Calculated properties

crystal & symmetry & system & method & result \\
\hline
BaAg2GeS4 & I222, #23 & (001)-oriented surface, 11.9 Å thick & DFT-HSE06 & CBM depth below vacuum 3.38 eV \\
Ca2La2Ir8As5P3 & Imm2, #44 & - & PET-OMat-S (machine-learned potential) & highest phonon frequency at q = 0 for the cell used in the calculation 343.3 cm⁻¹ \\